Calculated properties

Ta₅Cu₄Ge₄ in I4/m
functional: DFT (r2SCAN)
Ge 4p orbital occupancy per atom: 3.2
occupied Ge 4p band center relative to the Fermi level: -4.29 eV

Sc4SbAsTe2 in P2/m
functional: DFT (r2SCAN)
Sc 3d orbital occupancy per atom: 1.9
occupied Sc 3d band center relative to the Fermi level: -2.81 eV
Sb 5s orbital occupancy per atom: 1.6
occupied Sb 5s band center relative to the Fermi level: -10.09 eV
Sb 5p orbital occupancy per atom: 4.0
occupied Sb 5p band center relative to the Fermi level: -3.13 eV

RbAg₂BiCl₆ in R3
functional: r²SCAN+rVV10
Rb 4p orbital occupancy per atom: 6.0
centre of gravity of the occupied Rb 4p states with respect to the top of the valence band: -9.93 eV
Ag 4d orbital occupancy per atom: 9.9
centre of gravity of the occupied Ag 4d states with respect to the top of the valence band: -1.96 eV
Bi 6s orbital occupancy per atom: 2.0
centre of gravity of the occupied Bi 6s states with respect to the top of the valence band: -9.99 eV

Rb₂Sn₂Ge₂O₇ in P-3m1
functional: DFT (r2SCAN)
Ge 4s orbital occupancy per atom: 0.5
centre of gravity of the occupied Ge 4s states with respect to the top of the valence band: -7.99 eV
Ge 4p orbital occupancy per atom: 1.0
centre of gravity of the occupied Ge 4p states with respect to the top of the valence band: -4.81 eV
O 2p orbital occupancy per atom: 5.1
centre of gravity of the occupied O 2p states with respect to the top of the valence band: -3.11 eV